Simulation summary

Hf2AgN in P63/mmc; WC; average DOS within approximately ±0.4 eV of the Fermi level 0.528 states/eV per atom
Co3Nb2Si Laves phase; DFT-PBEsol; average DOS within approximately ±0.4 eV of the Fermi level 1.131 states/eV per atom
GaNi4FeMnSi in #99, (2,2) superlattice; hybrid DFT (HSE06); average DOS within approximately ±0.4 eV of the Fermi level 0.184 states/eV per atom; spin polarization ratio near the Fermi energy 28.53 %; largest local magnetic moment (spin contribution) 3.897 μB
CdI2-type vanadium(IV) telluride; DFT (LDA); average DOS within approximately ±0.4 eV of the Fermi level 0.955 states/eV per atom; spin polarization ratio near the Fermi energy 28.50 %; largest local magnetic moment (spin contribution) 0.804 μB